Simulation summary

Within PBEsol on r²SCAN geometries, an extra Y atom in hydrogenated amorphous silicon, with 10% H (mean over cells' lowest sites) (remark: not checked against measurements; a learned potential made the glass; charge or spin leaves the guest in some cells; this method may prefer other sites; inside a band) is found to have a transition level ε(3+/2+) measured from the VBM of -0.07 eV.

Within dielectric-dependent range-separated hybrid r²SCAN, indium adatom on a single layer of GaSe in vacuum, with no substrate (remark: such values missed their lab check) is found to have a transition level ε(+/0) measured from the VBM of 2.69 eV, a transition level ε(+/0) measured down from the CBM of 1.04 eV, a vacuum-referenced (+1/0) charge transition level of -4.10 eV, a transition level ε(0/-) measured from the VBM of 2.72 eV, a transition level ε(0/-) measured down from the CBM of 1.01 eV and a vacuum-referenced (0/-1) charge transition level of -4.07 eV.

in-plane C_Se + V_Se pair in a suspended 2H-MoSe2 monolayer was studied in dielectric-dependent range-separated hybrid r²SCAN (remark: the defect holds the carrier little better than the perfect sheet does; a charge is only barely stable; such values missed their lab check), where its transition level ε(-/2-) measured from the VBM equals 2.33 eV, its transition level ε(-/2-) measured down from the CBM equals 0.10 eV and its vacuum-referenced (-1/-2) charge transition level equals -3.65 eV.

A Ga dopant on a Ge site (Ga_Ge) in argutite (germanium oxide) was studied in DD-RSH-CAM (remark: a charge may not be stable; the host's gap may be too wide; this method missed its lab check), where its transition level ε(+/0) measured from the VBM equals 1.23 eV and its transition level ε(+/0) measured down from the CBM equals 3.97 eV.

an adatom of H on free-standing monolayer ZrNCl (β) was studied in r²SCAN+rVV10 (remark: depends on the cell's size; a carrier spreads over the cell; the same atoms are lower as another defect; such values missed their lab check), where its transition level ε(+/0) measured from the VBM equals 1.85 eV, its transition level ε(+/0) measured down from the CBM equals 0.34 eV, its vacuum-referenced (+1/0) charge transition level equals -5.09 eV, its transition level ε(0/-) measured from the VBM equals 2.58 eV, its transition level ε(0/-) measured down from the CBM equals -0.39 eV and its vacuum-referenced (0/-1) charge transition level equals -4.36 eV.

The B–S complex (B_Ge–S_Ge) in α-germanium (charge-state-specific ground-state geometry) was studied in HSE06, where its transition level ε(+/0) measured from the VBM equals 0.41 eV, its pressure coefficient of the (+1/0) charge transition level with respect to the valence band edge equals -32 meV/GPa and its pressure coefficient of the energy separation from the (+1/0) level up to the CBM equals 83 meV/GPa.

A Ge dopant on a Hf site (Ge_Hf) in HfZrO4 (hafnium zirconate) (Pc, monoclinic) (N↑ − N↓ equivalent to 0 μB at q = 0 and 1 μB at q = -1) was studied in HSE06 (remark: one charge is never the lowest (negative U)), where its transition level ε(0/-) measured from the VBM equals 4.18 eV and its transition level ε(0/-) measured down from the CBM equals 1.44 eV.

A Hg dopant on a Ti site (Hg_Ti) in rutile titania (P4_2/mnm, tetragonal) (net spin moment: 0 μB for charge 0, 1 μB for charge -1, metastable defect configuration for charge 0) was studied in HISS (remark: one charge is never the lowest (negative U); depends on the cell's size; this method missed its lab check), where its transition level ε(0/-) measured from the VBM equals 1.18 eV and its transition level ε(0/-) measured down from the CBM equals 2.97 eV.

Within HSE06, the P–vacancy complex (P_N–V_N) in wurtzite gallium(III) nitride (net spin moment: 0 μB for charge +1, 1 μB for charge 0, metastable defect configuration for charge +1) is found to have a transition level ε(+/0) measured from the VBM of 2.69 eV and a transition level ε(+/0) measured down from the CBM of 0.52 eV.

Within HSE06, Au on Ti's site in tetragonal PbTiO3 (P4mm) (remark: spin-orbit coupling matters here, and is left out; less sure for a partly filled d or f shell; the host's gap is unsure) is found to have a transition level ε(-/3-) measured from the VBM of 1.15 eV and a transition level ε(-/3-) measured down from the CBM of 1.96 eV.

Pd on Cd's site in wurtzite CdSe (P63mc) was studied in HSE06 (remark: spin-orbit coupling matters here, and is left out; less sure for a partly filled d or f shell), where its transition level ε(+/0) measured from the VBM equals 0.28 eV, its transition level ε(+/0) measured down from the CBM equals 1.30 eV, its transition level ε(0/-) measured from the VBM equals 1.18 eV and its transition level ε(0/-) measured down from the CBM equals 0.40 eV.

one extra W atom in organosilicate glass (SiCOH) with a 1:1 methyl:Si ratio (cell average, taking the minimum-energy configuration from each cell) was studied in r2SCAN (remark: not checked against measurements; the glass is a bond-switching model), where its transition level ε(2+/+) measured from the VBM equals 0.94 eV and its transition level ε(+/0) measured from the VBM equals 2.31 eV.